crystal, method, result
"Sb hopping along Si³⁺-O-Si⁴⁺ at a Si(110)/SiO2 interface, model A (across 19: Si-O-Si 143°) at -1.2% strain", HSE06 hybrid DFT, E_form vs. the atom in crystalline Si 4.12 eV; E_final − E_initial for the jump -1.83 eV; migration energy barrier 0.2 eV
"Si⁰–Si²⁺–O pathway for silicon migration in model A of the thick Si(001)–SiO₂ interface (case 18: r_Si–Si = 2.41 Å, θ_Si–O–Si = 135°) strained by -3.0%", HSE06 hybrid DFT, E_form vs. the atom in crystalline Si 4.08 eV; E_final − E_initial for the jump 0.320 eV; migration energy barrier 0.67 eV
"arsenic hopping along O-Si⁴⁺-O at the +0.2%-strained Si(111)/SiO₂ interface (model A, around site 14, Si-O-Si bond angles of 139° and 118°)", "r2SCAN (CP2K, on a learned potential's structure, spin orbit: False)", E_form vs. the atom in crystalline Si 3.75 eV
Ge hopping along O-Si⁴⁺-O in amorphous SiO2 with an oxygen vacancy (around 9: Si-O-Si 118° and 126°), "r2SCAN (CP2K, relaxed, arrangements: 3)", E_form vs. the atom in crystalline Si 6.33 eV
"S migration along the Si⁰–Si²⁺–Ge path (Ge substituting for O) at the Si(001)/SiO₂ interface under +1.0% strain (model B, entry 45, Si–Si bond length 2.33 Å, Si–O–Si bond angle 149°)", "r2SCAN (VASP, on a learned potential's structure, mesh: 2, spin orbit: False)", E_form vs. the atom in crystalline Si -0.79 eV
"Si(110)/SiO₂ interface model A at -3.5% strain with C migrating along NH-Si(IV)-O around site 17 (NH substituted for one O, Si-O-Si angles 135° and 117°)", "HSE06 (CP2K, on a learned potential's structure)", E_form vs. the atom in crystalline Si 3.48 eV